Simulation summary

amorphous SiO2 with a methylated surface, used as a model of SiOCH, having 2.8 Si-CH3 and 1.4 OH per square nanometer, inhibitor layer of 1,3-diisopropylimidazol-2-ylidene (bound by IiPr + H* → C9H17N2*), lateral cell area: 1.45 nm²; HSE06-D3(BJ)//r2SCAN+rVV10 (remark: r2SCAN+rVV10 missed its lab check on layers' densities and losses; one more molecule would fit; one patch of a glass that a learned potential made; the slab may have a lower form); saturation coverage (until sites run out or further molecules gain over 0.5 eV less than the first): 0.7 molecules per nm²